Calculated properties

With BEEF-vdW, we obtain for β-MoSi2 (space group P6222) (+1.6% biaxial strain in the (10-10) plane) (remark: doubtful: the gap is so narrow that the bands may be crossed or inverted) a calculated lowest direct band-gap energy E<sub>dir</sub> of 0.537 eV. With r²SCAN0, we obtain for Ga<sub>4</sub>AlBAs<sub>6</sub> (space group P3m1, no. 156) (at the lattice parameters of Ga<sub>4</sub>AlBP<sub>6</sub>) a calculated lowest direct band-gap energy E<sub>dir</sub> of 1.907 eV. With M06, we obtain for Ca<sub>2</sub>SiSe<sub>4</sub> (space group P2<sub>1</sub>/m, no. 11) (at the lattice parameters of Ca<sub>2</sub>SiS<sub>4</sub>) a calculated lowest direct band-gap energy E<sub>dir</sub> of 3.683 eV. With HLE17, we obtain for Nb2Re2S7Te (space group Pm) (+0.5% uniaxial strain along [010]) a calculated lowest direct band-gap energy E<sub>dir</sub> of 0.929 eV.